Simulation summary

Q: What does LDA give for HfNiGe (space group F-43m) (on the lattice of HfNiSn)?
A: The net magnetic moment is 0.00 μB per atom.